| Compound | Space group | Method | Excess of the least direct gap over the band gap by DD-r2SCANH [eV] |
|---|---|---|---|
| LiZn$_2$AlSe$_4$ | I-42m | DD-r2SCANH with spin-orbit coupling | 0.00 |
| ThNF | R-3m | DD-r2SCANH with spin-orbit coupling | 0.00 |
| CaFe2O4-type strontium yttrate | - | DD-r2SCANH with spin-orbit coupling | 0.00 |
| ZnIn$_2$SnO$_6$ | Ibca | DD-r2SCANH with spin-orbit coupling | 0.00 |